| Crystal | Symmetry | Method | E_form [eV atom⁻¹] |
|---|---|---|---|
| Tl3MgNi2F9 | No. 164 | r2SCAN+U | -2.48 |